{"formula": "Fe2CoNi", "sg": "P4/mmm", "case": "-4.5% biaxial strain in the (110) plane", "xc": "DFT (PBEsol)", "magnetic moment [Bohr magnetons per atom]": 1.88}